First-principles data

[DFT (LDA)] NiAu2, (001) film, about 13 Å thick, with Pd for the outermost Au: density of electronic states g(E) within roughly 0.2 eV on either side of the Fermi level = 1.140 states/eV per atom, spin polarization ratio near the Fermi energy = -59.75 %, largest local magnetic moment (spin contribution) = 0.582 Bohr magnetons
[DFT (PBEsol)] MoRuNi (P21/m), (010) surface, 10.6 Å film: density of electronic states g(E) within roughly 0.2 eV on either side of the Fermi level = 1.080 states/eV per atom
[hybrid DFT (HSE06)] VMo6 (R-3m), (10-11) surface, 11.2 Å film: density of electronic states g(E) within roughly 0.2 eV on either side of the Fermi level = 0.472 states/eV per atom
[r²SCAN+rVV10] ZrCoNiZn (F-43m): density of electronic states g(E) within roughly 0.2 eV on either side of the Fermi level = 0.807 states/eV per atom, avg. Fermi velocity vF = 3.143 10⁵ m/s
[rMS-RPBEl] TaWMo2, (010) film, about 9 Å thick (on the ordered crystal's own axes), with Ru for the outermost Mo: density of electronic states g(E) within roughly 0.2 eV on either side of the Fermi level = 0.923 states/eV per atom
[DFT (PBEsol)] Au3Ag (I4/mmm), (100) surface, 8.1 Å film (remark: doubtful): density of electronic states g(E) within roughly 0.2 eV on either side of the Fermi level = 0.328 states/eV per atom
[HISS] trigonal Pd3Co5 (P3m1) (remark: doubtful: the run may have ended in a false, metastable or unconverged electronic or spin state): density of electronic states g(E) within roughly 0.2 eV on either side of the Fermi level = 0.318 states/eV per atom, spin polarization ratio near the Fermi energy = -40.36 %, largest local magnetic moment (spin contribution) = 2.220 Bohr magnetons
[r²SCAN+SOC] LaRhPF (P4/nmm): density of electronic states g(E) within roughly 0.2 eV on either side of the Fermi level = 0.364 states/eV per atom
[DFT (r2SCAN)] tetragonal ZnPd2Sc3 (110) surface (P4/mmm), film thickness 9.3 Å: density of electronic states g(E) within roughly 0.2 eV on either side of the Fermi level = 0.741 states/eV per atom
[hybrid DFT (HSE06)] Ba2SrAg (R3m): density of electronic states g(E) within roughly 0.2 eV on either side of the Fermi level = 1.073 states/eV per atom, avg. Fermi velocity vF = 2.619 10⁵ m/s
[hybrid DFT (HSE06)] orthorhombic In4Pd2YLa (010) surface (Amm2), film thickness 9.1 Å (remark: doubtful): density of electronic states g(E) within roughly 0.2 eV on either side of the Fermi level = 0.395 states/eV per atom
[SCAN+rVV10] rhombohedral Au3Ba4 (0001) surface (R-3m), film thickness 9.1 Å: density of electronic states g(E) within roughly 0.2 eV on either side of the Fermi level = 1.085 states/eV per atom
[DFT (LDA)] monoclinic Bi2Ni3Te2 (110) surface (C2/m), film thickness 11.3 Å: density of electronic states g(E) within roughly 0.2 eV on either side of the Fermi level = 0.567 states/eV per atom
[DFT (PBEsol)] Ba8Sr6Ir (R-3), (0001) surface, 14.1 Å film: density of electronic states g(E) within roughly 0.2 eV on either side of the Fermi level = 1.143 states/eV per atom
[DFT (r2SCAN)] InVO4, (001) film, about 7 Å thick, with S for the outermost O: density of electronic states g(E) within roughly 0.2 eV on either side of the Fermi level = 0.279 states/eV per atom, spin polarization ratio near the Fermi energy = 70.49 %, largest local magnetic moment (spin contribution) = 1.195 Bohr magnetons
[PBEsol+SOC] FePt4 (I4/m): density of electronic states g(E) within roughly 0.2 eV on either side of the Fermi level = 1.226 states/eV per atom, largest local magnetic moment (spin contribution) = 3.075 Bohr magnetons, largest orbital moment magnitude on any atom = 0.038 Bohr magnetons